the third activated complex of the reaction in which H₂SO₄ splits the indium–oxygen bond of In(OH)₂(H₂O)-OIn(OH)₂(H₂O) (a cluster mimicking In₂O₃) in aqueous solution (3 further explicit waters, etchant at 1 mol/L, its parts already together, a path on which the metal first binds the new group; at this point: In-O breaks) was studied in ωB97M-V/SMD//B3LYP-D4, where its In-O Wiberg bond order (bond to the leaving group) equals 0.04, its intrinsic atomic orbital charge on the central In equals 1.59 e and its intrinsic atomic orbital charge on the leaving O equals -0.75 e.